Calculated properties

1. Ga2Au2HfBa (space group P-6m2, no. 187), (11-20) facet, 8.9 Å thick: WC density of states within about 0.2 eV of the Fermi energy 0.717 states/eV per atom
2. CdHgSTe (space group P3m1), neutral Cd-on-Te antisite (site 3 of 3), 36-atom cell: OFR2 cell spin magnetic moment 0.007 μ_B, largest atomic spin magnetic moment 0.000 μ_B
3. CdInPSe, (11-20) film, about 8 Å thick (on the ordered crystal's own axes), with Sb for the outermost P: WC conduction band minimum below the vacuum level 3.76 eV
4. ordered Ta1.25Nb0.75O3 (space group P1, no. 1): HSE mean interatomic distance between tantalum and its 5 nearest neighbouring atoms 2.080 Å
5. Rh2Mg2Sr (space group I4/mmm, no. 139), Pb_Mg center, site fraction 1/10: r2SCAN+rVV10 substitutional energy -0.57 eV
6. CoPtO2 delafossite, Si_Co center, site fraction 1/7: r2SCAN+rVV10 density of states within about 0.4 eV of the Fermi energy 0.398 states/eV per atom
7. MgZr2N3 (space group Pnma): HSE density of states within about 0.4 eV of the Fermi energy 0.145 states/eV per atom
8. Cu3Au-type Ni3Mn, Ti_Ni center, site fraction 1/24: GGA-PBEsol density of states within about 0.4 eV of the Fermi energy 1.029 states/eV per atom, spin polarization near EF 14.56 %, cell spin magnetic moment 35.67 μ_B, largest atomic spin magnetic moment 3.102 μ_B
9. V2ScBaO8 (space group P-3m1, no. 164), neutral Ba_i center, 36-atom simulation cell: GGA-PBEsol density of states within about 0.4 eV of the Fermi energy 0.541 states/eV per atom, cell spin magnetic moment 0.000 μ_B, largest atomic spin magnetic moment 0.000 μ_B
10. CaMg2Cu2 (space group Cmc21), (010) surface, 9.0 Å film: r²SCAN (remark: doubtful) density of states within about 0.2 eV of the Fermi energy 0.510 states/eV per atom
11. GaCuSi2O6 (space group R3, no. 146): MACE-MPA-0 (machine-learned potential) ΔEf -2.08 eV atom⁻¹
12. TaSi2 (space group P3112, no. 151), Mn_Ta center, site fraction 1/9: HISS+SOC density of states within about 0.4 eV of the Fermi energy 0.200 states/eV per atom